TiSi2 (space group Fddd), random substitution of silicon by argon, 9% of Si sites, equivalent to 6.2 per 100 total lattice sites / PBEsol (remark: many defects may have changed form on relaxing) / DOS at EF: 0.44 states/(eV atom)
Nb3Al (space group Pm-3n), randomly placed Nb vacancies, 6.2 per 100 lattice sites, or 8% of the Nb sites / PBEsol / DOS at EF: 1.1 states/(eV atom)
Ru (space group P63/mmc), random substitution of ruthenium by zirconium, N_defects/N_sites = 3.1/100 / PBEsol / DOS at EF: 0.80 states/(eV atom)